DFT results

Formula; System; Method; Remark; Result
pristine surface of amorphous InGaZnO₄; Zn atom (bonded to 2 C, and to O and Zn of the surface) of intact adsorbed ZnEt2, coverage 0.86 per nm²; r2SCAN on r2SCAN+rVV10 geometries; "one small patch, and a learned potential made the glass; at best metastable, as a reacted form is lower"; "Q_Bader of Zn (ground state) 0.90 e; final-state Bader charge of Zn, including the core-hole charge 1.44 e; adsorbate's uptake of Bader electrons in response to core ionisation (overstates the charge transfer) 0.22"
pseudomorphic Re on Pd(110); 3 monolayers; r2SCAN+rVV10; "the program warned about an electronic state; the slab's magnetism may be an artefact"; "work function Φ 4.54 eV; minimum first-layer–substrate Pd distance 2.75 Å; first-layer Bader charge per atom 0.34 e; unsigned Hirshfeld spin moment per atom in the outermost layer 0.01 μ_B; εd − EF (top layer) -0.83 eV"
reaction of [Fe(H₂O)₆]²⁺ with C₃H₄N₂ in water to give [Fe(C₃H₄N₂)(H₂O)₅]²⁺ and H₂O; ligand, in any protonation state: pyrazole; r2SCAN-D4/SMD//B3LYP-D4 with 12 explicit outer waters; "the same calculation in ωB97M-V/SMD missed its lab check; the method's mean absolute error on like measurements is 1.9 log units"; log10 K_assoc at T = 25 °C 2.8
the Si adatom on Si-terminated CrB-type LuSi(110); ideal cut, lowest-energy termination; RPBE; "not checked against measurements; uses lower magnetic states in which it wasn't relaxed"; effective formation energy (stoichiometric bulk reference, 300 °C) 0.52 eV
reaction SF₅Br(g) + e⁻ → SF₅(g) + Br⁻(g); -; PBE0-D3(BJ)//ωB97X-D3(BJ); not checked against measurements; thermochemical threshold at 0 K -1.46 eV
zinc-blende SiGe; substitutional Co impurity at the Si site, an ordered alloy, net spin 1 μB at charge 0 and 2 μB at charge -1; HISS; "may be a broken-symmetry spin state; such values missed their lab check"; "Eem for electron capture at q = 0 (vertical, if radiative) 0.84 eV; vertical defect-to-conduction-band transition energy, initial charge -1 1.05 eV; vertical emission energy for radiative hole capture at charge state -1 0.30 eV; E_abs for hole photoemission to the valence band from q = 0 (vertical) 0.51 eV"
amorphous In-Ga-Zn-O (In:Ga:Zn = 2:1:3); "Zn atom (neighbours O at 1.92, 2.09 and 2.13 Å; H at 1.54 Å; nearest metal Zn at 3.04 Å; 1.54 Å from the defect) at an O vacancy holding one H (charge -1; as H on metal; the missing O was bonded to 1 In, 2 Ga and 1 Zn; nearest metals Ga at 1.3 Å, In at 1.7 Å, Zn at 2.7 Å, Ga at 3.1 Å and Zn at 3.3 Å)"; LAK on r2SCAN geometries; "such values missed their lab check; a learned potential made the glass; metals trap two of the electrons, and in HSE06 such forms are almost never as stable as charge +1"; "C_Q(⁶⁷Zn) -38.5 MHz; EFG asymmetry parameter η 0.32"
the gas-phase reaction AlH2(NEt2) → AlH + HNEt2; -; r2SCAN-D4//PBE0-D3(BJ); "not checked against measurements; the program warned about an electronic state"; one-step activation enthalpy at 298 K 258.2 kJ/mol
gas-phase reaction ScCl3(OMe2) → ScCl3 + Me2O; -; a collision-limit estimate on CCSD(T)//PBE0-D3(BJ); not checked against measurements; "log10 k∞ (s⁻¹), upper bound, 200 °C 0.2; log10 k∞ (s⁻¹), upper bound, 300 °C 3.2; log10 k∞ (s⁻¹), upper bound, 400 °C 5.3"
near-interfacial H_i defect in an a-HfO₂/a-Al₂O₃ stack; 0.3 Å into the amorphous Al2O3 from interface 2, bonded to 1 O at charge +1, bonded to 2 Hf at charge -1, Fermi level at the VBM of amorphous HfO2, against H2 molecules; r2SCAN; "one site in one model; not checked against measurements"; formation energy for a defect charge of 0 2.31 eV
SiO₂ film on the Si(110) substrate; "Si atom (bonded to 3 Si at 2.34 to 2.39 Å; 2.1 Å from the defect's centre; 6.7 Å into the Si from the interface) at a Si vacancy (charge -1; spin moment 1 μB; 6.7 Å into the Si from the interface) in a stack"; r2SCAN ΔSCF on HSE06 geometries; "atoms' shifts narrowly missed their lab check; one small model of the interface; the mean of any spin-split line; the frozen core made Si's shifts 12% too large in test molecules; not converged with the cell's size"; defect-induced shift in the Si 2p binding energy of the same atom -1.17 eV
amorphous TiO2 with 4.1 OH per nm²; reaction Hf(NMe2)4 → Hf(NMe2)3* + NMe2* (Hf(NMe2)4 = tetrakis(dimethylamido)hafnium), 1.46 nm² cell; rev-vdW-DF2//r2SCAN+rVV10; "r2SCAN+rVV10 missed its lab check on barriers; one patch of a glass that a learned potential made"; "activation barrier relative to the adsorbed state 0.83 eV; apparent activation energy relative to the separated reactants -1.18 eV"